Simulation summary

* Ba3Co(CN)3 (space group P63/m), (11-20) surface, ending in N over Ba, CN and Ba, from the bulk band edges: DFT-r2SCAN E_vac − E_CBM 1.15 eV
* GaAlP₂ (space group I4̄2d), (101) face, terminated by a half-occupied layer of P, with Ga, P and Al beneath, from the bulk band edges: DFT-r2SCAN E_vac − E_CBM 3.33 eV
* InO (indium(II) oxide) (space group I4/mmm), (001) face, In-terminated, with 2 O beneath, from the bulk band edges: DFT-HSE06 E_vac − E_CBM 4.05 eV
* PbZr₃O₈ (space group I4̄2m), (001) face, terminated by 2 O, with PbZr beneath, from the bulk band edges: DFT-HSE06 E_vac − E_CBM 4.58 eV
* Na₃Ca₃AlP₄ (space group P6₃mc), (112̄0) face, terminated by Na (out of NaCaP), with CaP (out of NaCaP) and NaCaAlP₂ beneath, from the bulk band edges: DFT-r2SCAN E_vac − E_CBM 1.09 eV
* Cu₂InGaSe₄ (space group I4̄), (110) face, Se-terminated, with CuGa beneath, from the bulk band edges: DFT-HSE06 E_vac − E_CBM 4.58 eV
* MnOF₂ (space group P2₁/c), (100) face, F-terminated, with Mn beneath, from the bulk band edges: DFT-r2SCAN E_vac − E_CBM 5.05 eV
* KMnHP₃O₁₀ (space group C2/c), (110) face, terminated by a half-occupied layer of MnH, with K beneath, from the bulk band edges: r2SCAN+U E_vac − E_CBM 5.39 eV
* RuSbAs (space group Pmn2₁), (011) face, terminated by a half-occupied layer of Sb, with As beneath, from the bulk band edges: DFT-HSE06 E_vac − E_CBM 4.80 eV
* IrP₂ (iridium diphosphide) (space group P2₁/c), (001) face, P-terminated, with P and Ir beneath, from the bulk band edges: DFT-r2SCAN E_vac − E_CBM 4.67 eV
* Cs₃NaPb₄ (space group Cmcm), (110) face, terminated by 2 Cs, with Pb beneath, from the bulk band edges: DFT-r2SCAN E_vac − E_CBM 1.47 eV
* Te₂O₃F₂ (space group P1̄), (11̄0) face, O-terminated, with O and TeF beneath, from the bulk band edges: r2SCAN+rVV10 E_vac − E_CBM 2.87 eV
* Tb₃Cu₃Sb₄ (space group I4̄3d), (100) face, terminated by a half-occupied layer of Tb₂Cu₂, with 2 Sb beneath, from the bulk band edges: DFT-HSE06 (remark: 4f levels left out) E_vac − E_CBM 3.50 eV
* BaAu₂S₂ (space group I4₁/amd), (101) face, terminated by a half-occupied layer of Au, with BaS beneath, from the bulk band edges: r2SCAN+rVV10 E_vac − E_CBM 2.72 eV
* BaAg₂SnS₄ (space group I222), (010) face, terminated by 2 S, with BaAg₂Sn beneath, from the bulk band edges: DFT-r2SCAN E_vac − E_CBM 4.34 eV
* Ag₄(SO₄)Te (space group P2₁3), (100) face, terminated by 2 O, with Ag beneath, from the bulk band edges: DFT-HSE06 E_vac − E_CBM 5.04 eV
* orthorhombic Ba2SiO4 (space group Pnma), (100) surface, ending in Ba over 3 O, Si and BaO, from the bulk band edges: DFT-r2SCAN E_vac − E_CBM -0.10 eV
* Ba₂GdNbO₆ (barium gadolinium niobate) (space group I4/m), (110) face, O-terminated, with GdNbO₂ beneath, from the bulk band edges: DFT-HSE06 E_vac − E_CBM 1.72 eV
* K₂SrCr₂O₈ (space group R3̄m), (0001) face, K-terminated, with 3 O beneath, from the bulk band edges: DFT-r2SCAN E_vac − E_CBM 2.16 eV
* cubic BaZrO3 (space group Pm-3m), (210) surface, ending in ZrO2 over BaO, from the bulk band edges: DFT-r2SCAN E_vac − E_CBM 1.67 eV
* Mg₃₀CdZnO₃₂ (space group P4/mmm), (001) face, Mg₈O₇-terminated, with O beneath, from the bulk band edges: DFT-r2SCAN E_vac − E_CBM 0.38 eV
* SnTe (stannous telluride) (space group Pnma), (001) face, Sn-terminated, with Te beneath, from the bulk band edges: DFT-HSE06 E_vac − E_CBM 3.86 eV; vs measured: SnTe (cubic, Fm-3m): electron affinity 4.5 eV (298 K)
* K₃Zr(SO₄)F₅·H₂O (space group P2₁/c), (021) face, terminated by H (out of K₂FH), with O (out of OF), K, H, F (out of OF), OF, KOF, OF, K₂F (out of K₂FH) and S beneath, from the bulk band edges: DFT-HSE06 E_vac − E_CBM 0.42 eV
* Ag₂ZnSiO₄ (space group I4̄), (100) face, O-terminated, with O and Ag₂ZnSi beneath, from the bulk band edges: DFT-HSE06 E_vac − E_CBM 5.42 eV